{"formula": "monoclinic HfO2", "sg": "P21/c", "case": "barium-sulfur pair (BaHf–SO), defect charge 0, O site with CN = 3, host d(O–Hf) = 2.04–2.14 Å", "xc": "r2SCAN meta-GGA", "Bader effective charge of an individual O atom at a distance of 3.1 Å from the defect center [e]": -1.32, "average net Bader charge of 2 oxygen atoms at a distance of 3.2 Å from the defect centre [e]": -1.33, "Bader effective charge of an individual Hf atom at a distance of 3.2 Å from the defect center [e]": 2.62, "Bader effective charge of an individual O atom at a distance of 3.4 Å from the defect center [e]": -1.34, "Bader effective charge of an individual O atom at a distance of 3.5 Å from the defect center [e]": -1.34, "Bader effective charge of an individual O atom at a distance of 3.7 Å from the defect center [e]": -1.33}
{"formula": "ZrO2(-111) (monoclinic, hydroxylated, bridging OH at 4.5 nm⁻²)", "case": "surface O atom (bonded to 3 Zr, and to Si of the adsorbate; 0.6 Å below the adsorbate-free surface's top heavy atom) beside intact adsorbed Si2Cl6, surface coverage 0.75 nm⁻²", "xc": "r2SCAN on r2SCAN+rVV10 geometries", "remark": "partly dissociated, with a bond stretched by over 18%; a bond of the surface opens", "Bader effective charge of oxygen in the ground state [e]": -1.52, "net Bader charge of the core-ionized oxygen atom, core-hole charge included [e]": -0.92}